First-principles data

Within r2SCAN+rVV10, P3̄m1 hafnium diselenide (0001) deposited on P4₁2₁2 tellurium dioxide (110) is found to have a work of separation of 0.197 J/m², a shortest distance across of 3.40 Å and an interface dipole of -0.104 eV.

a tin disulfide/molybdenum ditelluride van der Waals heterostructure was studied in r2SCAN+rVV10 with HSE06 band edges (remark: unreliable, as it has next to no gap; this method failed a lab check: barrier for holes), where its hole barrier from the lower sheet into the upper equals 2.25 eV.